DFT results

| compound | symmetry | theory | magnetic moment [μB per atom] |
|---|---|---|---|
| Sr2MnPt4Si3 | P-4m2 | r²SCAN | 0.00 |
| MgCoRh2N | P4/mmm | r²SCAN | 0.00 |
| V2MnFeIr2Al2 | P-4m2 | r²SCAN | 0.00 |
| NiAuTe2 | R-3m | r²SCAN+rVV10 | 0.00 |
| Mn3Si3O10 | C2/c | r²SCAN+U | 0.00 |
| Ti8CrGe2 | Immm | r²SCAN | 0.00 |
| VNi14Pt | P4/mmm | r²SCAN | 0.44 |
| chromium arsenate | Cmmm | r²SCAN+U | 0.00 |
| Zr6CN2 | P-31m | r²SCAN | 0.23 |
| Fe2IrPt | I4/mmm | r²SCAN | 0.00 |
| Mo3Cr5 | Cmmm | r²SCAN | 0.05 |
| RaLaNiRuO6 | I-4 | r²SCAN+U | 0.00 |
| Eu2GeI6 | P-31m | r²SCAN+rVV10 | 1.56 |
| CsBe2PuF8 | C2 | r²SCAN+U | 0.42 |
| K2MoF6 | P-3m1 | r²SCAN+U | 0.22 |
| Sc8RhGa2 | C2/m | r²SCAN | 0.00 |